{"formula": "Ca6Si2O", "sg": "P2_1/c", "xc": "HSE06", "computed VBM–CBM gap [eV]": 0.77}